Simulation summary

crystal & symmetry & case & method & remark & result \\
\hline
Ni5Ag & Cmmm & - & DFT (PBEsol) & - & electronic DOS in a window of about ±0.2 eV centered on the Fermi energy 1.699 states/eV per atom; spin polarization P close to the Fermi level -78.96 %; isotropic shear modulus μ (Hill approximation) 80.54 GPa; modulus of elasticity (Hill average) 213.2 GPa; highest spin magnetic moment among all atomic sites 0.604 μB; ν (Hill average) 0.323 \\
CsIn$_{2}$ & Imma & - & HSE06 hybrid DFT & - & electronic DOS in a window of about ±0.2 eV centered on the Fermi energy 0.699 states/eV per atom \\
WMoRu2 & Cmmm & on the lattice of WMoPt2 & HSE12 & - & electronic DOS in a window of about ±0.2 eV centered on the Fermi energy 0.860 states/eV per atom; mean Fermi speed 5.331 10⁵ m/s \\
AuInSn$_{2}$ & P4mm & - & HISS+SOC & doubtful: it relaxed to a cell whose proportions differ from the given one's by over 8% & electronic DOS in a window of about ±0.2 eV centered on the Fermi energy 0.387 states/eV per atom; mean Fermi speed 10.17 10⁵ m/s \\
TaNb$_{6}$In & Pm$\bar{3}$ & - & MS2 & - & electronic DOS in a window of about ±0.2 eV centered on the Fermi energy 0.929 states/eV per atom \\
MoAlSi & P3212 & on the lattice of TaAlSi & rSCAN & - & electronic DOS in a window of about ±0.2 eV centered on the Fermi energy 0.558 states/eV per atom \\
YNi$_{3}$Zn$_{2}$ & P6/mmm & - & DFT-LDA & - & electronic DOS in a window of about ±0.2 eV centered on the Fermi energy 0.461 states/eV per atom \\
MgPtP & P$\bar{6}$m2 & in the unit cell of MgNiP & TM & - & electronic DOS in a window of about ±0.2 eV centered on the Fermi energy 0.286 states/eV per atom; mean Fermi speed 9.819 10⁵ m/s \\